DFT results

When tetragonal MgS₃ in P4̄2₁m, #113 is calculated with GGA-PBEsol, the mean atomic volume is 23 Å3/atom.